According to r2SCAN+D3(BJ)-ATM, Cu2HgSnSe3Te [Cm, No. 8] (biaxially strained by -1% in the (010) plane) has a volume per atom of 25.4 Å^3/atom.
At the r2SCAN+rVV10 level, Sc2Co4BCSi2 [Amm2, No. 38] shows a volume per atom of 11.2 Å^3/atom.
At the DFT-r2SCAN level, ZnMoS4 [P2/c, No. 13] shows a volume per atom of 21.3 Å^3/atom.
At the DFT-PBEsol level, K2Ca2BiAs [P4mm] shows a volume per atom of 36.0 Å^3/atom.